Simulation summary

crystal	functional	absolute RPA energy difference from the rock-salt structure [meV/atom]
zinc blende GaN	derived from the RPA on a second structure type (on r2SCAN's orbitals)	464
zinc blende InN	derived from the RPA on a second structure type (on r2SCAN's orbitals)	136